Computed values

| Crystal | Symmetry | System | Method | Remark | Result |
|---|---|---|---|---|---|
| intermetallic La4FeAg2 | C2/m | P = 6 GPa | HSE06 hybrid DFT | doubtful: it relaxed to a cell whose proportions differ from the given one's by over 8% | N(E) within ~0.2 eV of EF 0.628 states/eV per atom |
| ordered W0.5Mo0.5S0.25Se1.75 | P3m1 | +0.5% (0001) biaxial strain | DFT-LDA | - | conduction-band effective mass 0.68 m_0 |
| Pt1 Se2 Te2 V1 | Cm | parallel spins | HISS | - | calculated energy band gap 0.00 eV |
| Mo2 N2 Si1 V1 | P4mm | - | BEEF-vdW | - | enthalpy of formation -0.17 eV atom⁻¹ |
| Mn2N | P63/mmc | - | PET-OMat-S (machine-learned potential) | - | min. optical phonon freq. at Γ (imag. as negative) 167.7 cm^-1 |
| CdMg3S4 | I-42m | - | PET-MAD-S 1.6+D3(BJ) (machine-learned potential) | - | mean atomic volume 22.9 Å3/atom |
| C2 Hg1 N2 | I-42d | sheared by +4.5% between the [110] and [001] axes | EV93 | - | conduction-band effective mass 1.52 m_0 |
| ScGaF6 | R-3 | - | DFT (PBEsol) | without LO-TO splitting | ω_max(Γ) 646 cm^-1 |
| intermetallic YSc2Au3 | P4/mmm | - | rev-vdW-DF2 | - | reflectivity at 589 nm 38.67 %; refractive index n (λ = 589 nm) 1.580; extinction coefficient at 589 nm 1.910; refractive index n (λ = 193 nm) 1.427; extinction coefficient at 193 nm 2.392 |
| barium cobalt carbide (Ba3CoC4) | C2/m | - | DFT-LDA | - | mean atomic volume 19.5 Å3/atom |
| Au1 La2 Li1 O2 Se2 | P-4m2 | - | TM | - | calculated min. direct gap 1.430 eV |
| intermetallic Ta7Mo | I4/mmm | - | optB86b-vdW | - | calculated energy band gap 0.00 eV |
| calcium zinc oxide (Ca4ZnO5) | I4 | - | DFT (PBEsol) | - | mean atomic volume 12.9 Å3/atom |
| zirconium nickel arsenide (Zr2NiAs2) | P6_3/mmc | - | DFT (PBEsol) | - | N(E) within ~0.2 eV of EF 0.187 states/eV per atom; G_VRH 76.45 GPa; polycrystalline Young's modulus (Hill) 196.3 GPa; elastic constant C11 266.7 GPa; elastic constant C12 121.9 GPa; elastic constant C13 111.0 GPa |
| C8 O4 Te2 | Pnnm | +3% (001) biaxial strain | rVV10 | - | min. optical phonon freq. at Γ (imag. as negative) 21.96 cm^-1 |
| Ag2CoSiTe4 | I-42m | +2.4% biaxial strain in the (001) plane | DFT (PBEsol) | - | mean atomic volume 27.9 Å3/atom |